amorphous MoO3 with 4.1 OH per nm² (a model of molybdenum's native oxide), bis(ethylcyclopentadienyl)ruthenium adsorbed on a full inhibitor layer of acetic acid (bound by AcOH + OH* → C2H3O2* + H2O; 4.1 per nm²), less one molecule per cell,, 1.46 nm² cell by optB88-vdW//r²SCAN+rVV10 (remark: not checked against measurements; a structure isn't fully relaxed; one patch of a glass that a learned potential made; the reference layer relaxed to a lower form) => molecular adsorption energy (negative if bound) -1.01 eV
clean TiN(100), reaction Mo(CO)6 → Mo(CO)5* + CO* at a full inhibitor layer of trichloro(propyl)silane (bound by Si(nPr)Cl3 → SiC3H7Cl2* + Cl*; 1.7 per nm²), less one molecule per cell,, surface cell area 1.78 nm², p = 10 Pa by transition-state theory on r²SCAN+rVV10 (remark: not checked against measurements; its electronic state is in doubt; with estimated vibrations) => Arrhenius activation energy of the reaction from the adsorbed state (250 °C) 0.86 eV, log10 of the prefactor of the reaction from the adsorbed state in s⁻¹ (250 °C) 13.1, log10 of the rate constant of the reaction from the adsorbed state in s⁻¹ (250 °C) 4.8, log10 of the reverse rate constant in s⁻¹ (250 °C) 11.6, log10 of the forward rate per site in s⁻¹, ignoring the reverse reaction (250 °C) 2.7